First-principles data

HfO2(-111) (monoclinic, hydroxylated, 2.3 terminal OH nm⁻² + 2.3 bridging OH nm⁻²), Hf atom (bonded to 4 O, and to 2 O of the surface) of intact adsorbed Hf(OtBu)4, coverage 0.57 per nm²
functional: r²SCAN ΔSCF on r²SCAN+rVV10 geometries
remark: its lab check passed, but had no case like this; its calibration, in a metal, may not carry over; less sure for a transition metal in a compound
Hf 4f7/2 core-level binding energy (CLBE, from the surface's pre-adsorption vacuum level, aligned to one measured peak): 21.37 eV